compound; symmetry; functional; theoretical band gap [eV]
Cd2Zn3S5; Cm; M06-SX; 2.7